Simulation summary

HSE predicts that a (100) film of Pt4Ni4Ga (about 8 Å thick (on the ordered crystal's own axes), with Fe for the outermost Ni) (remark: doubtful) has a WF of 4.25 eV.

GGA-PBEsol gives the (001) Pt2GaSi surface (space group P21/m) (film thickness 12.5 Å) a WF of 4.12 eV.

GGA-PBEsol predicts that the (10-10) Mg3La3Pd2In surface (space group P-62m) (film thickness 13.0 Å) has a WF of 2.85 eV.

HSE gives the (100) Sr2NbO4 surface (space group I4/mmm) (film thickness 10.0 Å) a WF of 2.12 eV.

r²SCAN gives a thin (001)-oriented layer of Ca2PtAs2 (film thickness ~10 Å, plane indexed on the ordered lattice) a WF of 4.30 eV.

PBEsol+D3(BJ) gives the (110) surface of SnAu (space group Pm-3m) (12.3 Å film) a WF of 4.32 eV.

BEEF-vdW gives the (110) Sr3Zn2Sn4 surface (space group C2/m) (film thickness 8.7 Å) a WF of 3.37 eV.

HSE predicts that the (11-20) Zr2GaN surface (space group R3m) (film thickness 8.1 Å) has a WF of 2.93 eV.